First-principles data

Calculations on gaseous PCl2Br⁺ (doublet, cation of: bromodichlorophosphine) with ωB97X-D3(BJ) yield a P-Cl distance (center to ligand) of 1.945 Å, a P-Br distance of 2.106 Å, a Br-P-Cl angle of 112 degrees and a Cl-P-Cl angle of 111 degrees.
With ωB97X-D3(BJ), we obtain for gaseous PCl⁺ (doublet, cation of: phosphorus monochloride) a P-Cl distance of 1.894 Å.
With ωB97X-D3(BJ), we obtain for gaseous PClBr2⁻ (doublet, anion of: dibromochlorophosphine) a P-Cl distance of 2.061 Å, a P-Br distance (center to ligand) of 2.514 Å, a Br-P-Br angle of 165 degrees and a Br-P-Cl angle of 93 degrees.